Computed values

bare Ru(0001) versus amorphous SiO2 with 4.1 OH per nm², initial uptake of tricarbonyl(1,3-cyclohexadiene)ruthenium after the inhibitor bis(dimethylamino)dimethylsilane (100 Pa; a layer with a one-molecule gap in each cell wherever it stays), precursor at 10 Pa
functional: transition-state theory on rev-vdW-DF2//r2SCAN+rVV10 (no better than guessing on published processes)
remark: this method missed its lab check on sticking probabilities; first steps on ideal surfaces, not a film's selectivity; one patch of a glass that a learned potential made; the limits are for a further step that takes 1 s or no time; the slab has a lower form; this approach missed its lab check on selectivity; uptake on Ru(0001) may be too high; uptake on SiO2 may be too high
lower limit of log10 of the uptake rate on Ru(0001) over that on SiO2 (150 °C): 15.4
upper limit of log10 of the uptake rate on Ru(0001) over that on SiO2 (150 °C): 16.9